{"formula": "orthorhombic NaMoOF2", "sg": "Imma", "xc": "HSE06", "calculated band gap [eV]": 2.30}
{"formula": "tetragonal BaSrZr2O3N2", "sg": "P4mm", "xc": "r2SCAN", "volume [Å³/atom]": 15.9}
{"formula": "tetragonal NaFeSb", "sg": "P4/nmm", "xc": "r2SCAN+rVV10", "formation energy [eV/atom]": -0.20}
{"formula": "monoclinic KNO", "sg": "C2/m", "xc": "r2SCANh", "calculated band gap [eV]": 4.68}
{"formula": "orthorhombic HfNiIr", "sg": "Pnma", "xc": "r2SCAN", "volume [Å³/atom]": 15.1}
{"formula": "trigonal Ba5Ta4O15", "sg": "P-3m1", "case": "gap: G0W0, wavelength: 589, thickness: 500", "xc": "an independent-particle absorption spectrum (r2SCAN, shifted to G0W0's gap)", "calculated height of the onset of absorption above the band gap [eV]": 0.42, "refractive index at 589 nm": 2.06, "birefringence at 589 nm": 0.080}
{"formula": "monoclinic Li3Cr2O5", "sg": "C2", "xc": "r2SCAN+U", "calculated band gap [eV]": 0.08}
{"formula": "hexagonal Li3SCl", "sg": "P63mc", "xc": "r2SCAN", "density [g/cm³]": 1.65, "energy above competing phases [meV/atom]": 35, "cohesive energy [eV/atom]": 3.50}